Computed values

CrIn2BiO6 (space group R3) by r2SCAN+U -> formation energy -1.81 eV per atom
spinel MgGd2Se4 by r2SCAN+rVV10 -> formation energy -1.93 eV per atom
PuMnCsF6 (space group P312) by r2SCAN+U -> formation energy -3.42 eV per atom
Rh4La6Ca (space group P1) by r²SCAN -> formation energy -0.58 eV per atom
AuPd9Ca3B2 (space group P-3m1) by r²SCAN -> formation energy -0.55 eV per atom
AcKSeS (space group R3m) by r2SCAN+rVV10 -> formation energy -2.14 eV per atom
Sr2PtAlO6 (space group P-1) by r²SCAN -> formation energy -2.33 eV per atom
La2Pt3AuGa4 (space group P-4m2) by r²SCAN -> formation energy -1.00 eV per atom
MnLi4Si2O7 (space group Cc) by r2SCAN+U -> formation energy -2.69 eV per atom
KTP-type KSnO5P by r²SCAN -> formation energy -2.28 eV per atom
SrAgMgF6 (space group P42nm) by r²SCAN -> formation energy -3.03 eV per atom
FeScB4 (space group Pbam) by r²SCAN -> formation energy -0.64 eV per atom
InNi4Sr2Sb3 (space group P-4m2) by r²SCAN -> formation energy -0.54 eV per atom
Ir5Ga (space group Cmmm) by r²SCAN -> formation energy -0.07 eV per atom
Ni16Mn6Si7 G-phase by r²SCAN -> formation energy -0.52 eV per atom
ScMnRuAl (space group F-43m) by r²SCAN -> formation energy -0.52 eV per atom
Pd5CoTe (space group P4/mmm) by r²SCAN -> formation energy -0.15 eV per atom
Pu2H2IBr3 (space group P3m1) by r2SCAN+rVV10 -> formation energy -1.46 eV per atom
Pt2RuMg8 (space group Immm) by r²SCAN -> formation energy -0.42 eV per atom
Ga16Rh7Ti6 (space group Fm-3m) by r²SCAN -> formation energy -0.60 eV per atom
Y3NiZn3Ge2 (space group P-62m) by r²SCAN -> formation energy -0.71 eV per atom
Sc2K2Sb2O (space group I4/mmm) by r2SCAN+rVV10 -> formation energy -1.57 eV per atom
Zn5Co (space group Cmmm) by r²SCAN -> formation energy 0.00 eV per atom
Ru2ScSi (space group Fm-3m) by r²SCAN -> formation energy -0.70 eV per atom